Within HSE06, an Al vacancy close to the SiO2/Al0.25Ga0.75N interface for the two polar orientations of Al0.25Ga0.75N (3.9 Å into the Al0.25Ga0.75N from interface 2 (N-face (000-1) Al0.25Ga0.75N against SiO2), site bonded to 4 N) (remark: one site in one model; shallow levels aren't counted; the defect moves or rebonds away from this site) is found to have an energetically favoured charge state with EF at the top of the Al0.25Ga0.75N valence band of 4 e and a stable charge state at the CBM of Al0.25Ga0.75N of -3 e.

Within r2SCAN, an O atom (bonded to 2 In and 2 Zn; 3.49 Å from the defect) at an O vacancy holding one H (charge -1; as H on metal; the missing O was bonded to 2 In, 1 Ga and 1 Zn; nearest metals Ga at 1.8 Å, In at 2.1 Å, In at 2.2 Å, Zn at 2.2 Å and In at 3.5 Å) in a-InGaZnO (In:Ga:Zn = 5:1:3) (remark: such values missed their lab check; a learned potential made the glass; it may ionize in a larger cell; metals trap two of the electrons, and in HSE06 such forms are almost never as stable as charge +1) is found to have a C_Q(¹⁷O) of -3.15 MHz and a quadrupolar asymmetry of 0.66.

Within HSE06 on r2SCAN geometries, an O atom (bonded to 4 Zn; 2.66 Å from the defect) at interstitial H (charge -1; as H on metal; nearest metals Zn at 1.7 Å, Zn at 1.8 Å, Zn at 1.9 Å, Zn at 2.6 Å and Zn at 3.3 Å) in a-Ga-Zn-O (cation ratio Ga:Zn = 1:2) (remark: such values missed their lab check; a learned potential made the glass; usually not the lowest form at this charge) is found to have a C_Q(¹⁷O) of 2.64 MHz.

an O vacancy with added H and F near the interface of Al2O3 on GaN(0001) (GaN(0001)/a-Al2O3, Ga face, interface 1, distance 0.8 Å into a-Al2O3) was studied in HSE06 (remark: one site in one model; this method missed its lab check), where its (+2/0) charge transition level above the VBM of GaN equals 2.38 eV.

A Se atom (bonded to 4 W of the surface) of reacted H2Se (split into Se (on W) and 2 × H (on W)) on clean W(110) (0.88 nm⁻² coverage) was studied in RPBE ΔSCF on r2SCAN+rVV10 geometries (remark: not checked against measurements; other products may be lower), where its EB(Se 3d5/2) + Φ(adsorbate-free surface) − EB(Se 3d5/2 of Se bonded to 2 H in gas-phase H2Se) equals -3.30 eV.

the elementary step CH3CH(CH3)OH* → CH3CH(CH3)O* + H* on Mo(110) precovered with 2.3 cyclopentadienyl groups per nm² (slab cell with a surface area of 1.75 nm²) was studied in RPBE//rev-vdW-DF2 (remark: the clean surface's cell may differ in width), where its difference in gas-referenced transition-state energy between the covered and clean surfaces (covered − clean) equals 0.56 eV.

An In atom (with a share of the trapped electrons; neighbours O at 2.12, 2.17 and 2.19 Å; nearest metal In at 3.19 Å; 2.94 Å from the defect) at interstitial H (charge -1; as a hydroxyl; nearest metals In at 2.6 Å, In at 2.7 Å, In at 2.7 Å, In at 2.9 Å and In at 3.5 Å) in am-In2O3 was studied in HSE06 on r2SCAN geometries (remark: such values missed their lab check, which had only other elements; a learned potential made the glass; it may ionize in a larger cell; metals trap two of the electrons, and in HSE06 such forms are almost never as stable as charge +1; includes a lasting rearrangement of the glass), where its ¹¹⁵In quadrupole coupling C_Q (eQV_zz/h) equals 263 MHz and its quadrupolar asymmetry equals 0.19.

Cu(P(CH3)3)(acac) adsorbed on Al-terminated θ-CuAl2(001) precovered with 2.7 CH3CH(CH2)CH3 per nm² (1.83 nm² cell, acac: acetylacetonate) was studied in optB88-vdW//rev-vdW-DF2 (remark: the same calculation in rev-vdW-DF2 missed its lab check on clean surfaces; the surface itself rearranges; a bond is so stretched that an adsorbate may be little more than its pieces; the layer rearranges into a higher form than its reference, and a lower one may exist; an adsorbed state may be short-lived; it may split as it lands; the search may have missed a lower arrangement of the layer), where its adsorption energy (negative values indicate binding) equals -4.13 eV and its shift in adsorption energy vs. the clean surface (positive if weaker) equals -0.14 eV.

An In atom (bonded to 4 O; to 5 O without the defect; 2.19 Å from the defect) at an O vacancy (charge 0; the missing O was bonded to 2 In and 2 Ga; nearest metals Ga at 1.6 Å, In at 2.0 Å, In at 2.2 Å, Ga at 2.2 Å and Zn at 3.5 Å) in a-InGaZnO (In:Ga:Zn = 2:3:1) was studied in r2SCAN (remark: such values missed their lab check, which had only other elements; a learned potential made the glass), where its ¹¹⁵In quadrupole coupling C_Q (eQV_zz/h) equals 319 MHz and its quadrupolar asymmetry equals 0.78.

Within RPBE//r2SCAN+rVV10, 4H-SiC(000-1), with one H on each top C atom, after adsorbing 4.1 H per nm² (0.98 nm² cell) (remark: a rebuilt layer, which a real surface needn't reach; on the hexagonally stacked one of this polytype's two terraces; r2SCAN+rVV10 missed its lab check on level shifts) is found to have an E_vac(modified) − E_vac(unmodified), each relative to the potential deep in the slab of 0.44 eV.

the reaction [Y(HSO4)(H2O)8]²⁺ ⇌ [Y(SO4)(H2O)7]⁺ + H2O + H⁺ in aqueous solution (ligand, in any protonation state: sulfate) was studied in ωB97M-V/SMD//B3LYP-D4 with no outer waters and a literature proton hydration energy (remark: this method missed its lab check; the method's mean absolute error on like measurements is 4.1 log units), where its dissociation constant (pKa, 25 °C) equals -7.5 and its standard molar Gibbs energy of reaction at 25 °C equals -42.8 kJ/mol.

The band of the scissor of CH2 bonded to C and Ir (mixed with the antisymmetric deformation of CH3 bonded to C; one mode per cell) at the reacting site before the step Et* + H* → C2H6 (earlier: C2H6 dissociates at a bond to H) on clean Ir(111) (1.0 nm² per periodic cell) was studied in rev-vdW-DF2 (remark: such values missed their lab check in r2SCAN+rVV10), where its band position (harmonic approximation) equals 1385 cm⁻¹.